Crystal	Case	Functional	Remark	Isotropic 91Zr hyperfine splitting constant of the atom bearing the most spin density, in the +1 charge state [MHz]
V_O near the orthorhombic Hf₀.₅Zr₀.₅O₂(100)/amorphous SiO₂ interface	d = 3.0 Å from interface 2 into the orthorhombic Hf₀.₅Zr₀.₅O₂ layer, nearest neighbours 2 Hf, 1 Zr	HSE06	one site in one model; this method missed its lab check	-118.7